DFT results

formula, space group, theory, result
Na3SbO3, I-43m, r²SCAN, Sb quadrupolar coupling magnitude 371 MHz; maximum antimony nuclear quadrupole resonance (NQR) frequency 111 MHz; Vzz(O) 7.47 ×10²¹ V/m²; EFG asymmetry parameter η at the O site 0.04; O quadrupolar coupling magnitude 4.63 MHz; maximum oxygen nuclear quadrupole resonance (NQR) frequency 1.39 MHz
intermetallic HfCu2, I4/mmm, r²SCAN, Cu quadrupolar coupling magnitude 15.6 MHz; maximum copper nuclear quadrupole resonance (NQR) frequency 7.78 MHz
VNiPt, Pmmn, r²SCAN, Ni quadrupolar coupling magnitude 7.61 MHz; maximum nickel nuclear quadrupole resonance (NQR) frequency 4.05 MHz
Cs5Nb2S4Br9, Immm, r²SCAN+rVV10, S quadrupolar coupling magnitude 30.9 MHz; maximum sulfur nuclear quadrupole resonance (NQR) frequency 15.6 MHz
trirutile CrTa2O6, P42/mnm, r²SCAN+U, Ta quadrupolar coupling magnitude 854 MHz; maximum tantalum nuclear quadrupole resonance (NQR) frequency 176 MHz
VMoB4, Immm, r²SCAN, Mo quadrupolar coupling magnitude 1.71 MHz; maximum molybdenum nuclear quadrupole resonance (NQR) frequency 0.465 MHz; Vzz(B) 0.30 ×10²¹ V/m²; EFG asymmetry parameter η at the B site 0.17; B quadrupolar coupling magnitude 0.290 MHz; maximum boron nuclear quadrupole resonance (NQR) frequency 0.146 MHz
Ti2FeCoRh2Al2, P-4m2, r²SCAN, Al quadrupolar coupling magnitude 0.709 MHz; maximum aluminum nuclear quadrupole resonance (NQR) frequency 0.191 MHz
dicesium disulfide, P41212, r²SCAN+rVV10, S quadrupolar coupling magnitude 45.8 MHz; maximum sulfur nuclear quadrupole resonance (NQR) frequency 22.9 MHz
C12H8ClNO5S, P-1, r²SCAN+rVV10, S quadrupolar coupling magnitude 12.7 MHz; maximum sulfur nuclear quadrupole resonance (NQR) frequency 6.36 MHz; Vzz(Cl) 34.7 ×10²¹ V/m²; EFG asymmetry parameter η at the Cl site 0.13; Cl quadrupolar coupling magnitude 68.5 MHz; maximum chlorine nuclear quadrupole resonance (NQR) frequency 34.3 MHz
Y8CoAl3, P63mc, r²SCAN, Al quadrupolar coupling magnitude 3.89 MHz; maximum aluminum nuclear quadrupole resonance (NQR) frequency 1.10 MHz
SrZnFe(PO4)2, P-1, r²SCAN+U, Zn quadrupolar coupling magnitude 16.6 MHz; maximum zinc nuclear quadrupole resonance (NQR) frequency 4.87 MHz; Vzz(Fe) 16.9 ×10²¹ V/m²; EFG asymmetry parameter η at the Fe site 0.28
Mg2ZnAl, Amm2, r²SCAN, Al quadrupolar coupling magnitude 7.31 MHz; maximum aluminum nuclear quadrupole resonance (NQR) frequency 2.16 MHz